1. pseudomorphic Ag on bare cubic TaN(100): r2SCAN+rVV10 (remark: this method missed its lab check on wetting; depends on the slab's thickness, as the crystal is unstable; includes a change of the substrate itself; a soft, vacancy-free slab, unlike the real crystal) per-atom energy of deposited monolayer 1 relative to the unstrained bulk metal (negative if the film wets the substrate) 0.47 eV, change in surface free energy from the first ML at 0 K, with the metal chemical potential set to the bulk metal 0.78 J m⁻²